Calculated properties

ZnGeC in P1 / r²SCAN / D_calc: 5.05 g/cm3 / decomposition energy ΔE_d (compound minus competing phases): 57 meV/atom / cohesive energy (E_coh): 4.27 eV per atom / DOS at the Fermi level: 0.10 per eV per atom
LiAlW2N4 in P-3m1 / r²SCAN / D_calc: 10.25 g/cm3 / decomposition energy ΔE_d (compound minus competing phases): 126 meV/atom / cohesive energy (E_coh): 5.95 eV per atom
MnAu6Zn in P21/m / r²SCAN / D_calc: 16.09 g/cm3 / decomposition energy ΔE_d (compound minus competing phases): 6 meV/atom / cohesive energy (E_coh): 3.34 eV per atom / DOS at the Fermi level: 0.25 per eV per atom
MnInBO5 in C2/c / r2SCAN+U / D_calc: 5.73 g/cm3 / decomposition energy ΔE_d (compound minus competing phases): 86 meV/atom
Y2AgNiO5 in P3 / r2SCAN+U / D_calc: 5.84 g/cm3 / decomposition energy ΔE_d (compound minus competing phases): 76 meV/atom / DOS at the Fermi level: 0.09 per eV per atom
Zn3TeO6 in C2/c / r²SCAN / D_calc: 6.15 g/cm3 / cohesive energy (E_coh): 3.84 eV per atom
Mg7B in P-3m1 / r²SCAN / D_calc: 1.88 g/cm3 / decomposition energy ΔE_d (compound minus competing phases): 7 meV/atom / cohesive energy (E_coh): 2.30 eV per atom / DOS at the Fermi level: 0.32 per eV per atom
Y4Co3TiO14 in R-3m / r2SCAN+U / D_calc: 5.51 g/cm3 / decomposition energy ΔE_d (compound minus competing phases): 48 meV/atom